{"formula": "fct CoPt", "xc": "MACE-MPA-0 (machine-learned potential)", "formation energy per atom [eV per atom]": -0.09}
{"formula": "Si4TaWZr2", "sg": "No. 47", "xc": "GGA-PBE", "remark": "doubtful: it includes the strain energy of another functional's geometry", "formation energy per atom [eV per atom]": -0.24}
{"formula": "fluorite-type SnO2", "sg": "Fm-3m", "xc": "SevenNet-l3i5 (machine-learned potential)", "formation energy per atom [eV per atom]": -1.40, "lab value": "SnO2 (cassiterite, P42/mnm): formation enthalpy -577.63 kJ/mol (298 K)"}
{"formula": "ordered RbIn0.5Ga0.5Se2", "sg": "No. 121", "xc": "GGA-PBEsol", "formation energy per atom [eV per atom]": -0.90}
{"formula": "C6PbSi5", "sg": "No. 156", "xc": "PET-OMat-S (machine-learned potential)", "formation energy per atom [eV per atom]": 0.18}
{"formula": "GeHf2N4", "sg": "Pm", "xc": "optB88-vdW", "formation energy per atom [eV per atom]": -1.28}
{"formula": "HfSeTe", "case": "sheet", "xc": "LDA", "remark": "doubtful: it includes the strain energy of another functional's geometry", "formation energy per atom [eV per atom]": -1.01}
{"formula": "Cu6GaGe", "sg": "Pmm2", "xc": "PBEsol+D3(BJ)", "remark": "doubtful: it includes the strain energy of another functional's geometry", "formation energy per atom [eV per atom]": -0.10}
{"formula": "orthorhombic CsPbBr3", "sg": "Pnma", "xc": "LDA", "remark": "doubtful: it includes the strain energy of another functional's geometry", "formation energy per atom [eV per atom]": -1.54}
{"formula": "spinel CoGa2O4", "xc": "rSCAN", "remark": "doubtful: it includes the strain energy of another functional's geometry", "formation energy per atom [eV per atom]": -1.84}
{"formula": "W2S3Se", "sg": "Pmn21", "xc": "LDA", "remark": "doubtful: it includes the strain energy of another functional's geometry", "formation energy per atom [eV per atom]": -0.93}
{"formula": "O6PbSrTi2", "sg": "No. 99", "xc": "r²SCAN", "formation energy per atom [eV per atom]": -3.03}
{"formula": "CrMnS2", "sg": "P4/mmm", "xc": "GGA-PBE", "remark": "doubtful", "formation energy per atom [eV per atom]": 0.33}
{"formula": "ordered Nb0.5Ta0.5VSi2", "sg": "No. 47", "xc": "GGA-PBE", "remark": "doubtful: it includes the strain energy of another functional's geometry", "formation energy per atom [eV per atom]": -0.27}
{"formula": "AsLiSe2", "sg": "No. 166", "xc": "PET-OMat-S (machine-learned potential)", "formation energy per atom [eV per atom]": -0.52}
{"formula": "h-BN", "xc": "vdW-DF-cx", "remark": "doubtful: it includes the strain energy of another functional's geometry", "formation energy per atom [eV per atom]": -1.34, "lab value": "formation enthalpy -254.4 kJ/mol (hexagonal, 298 K)"}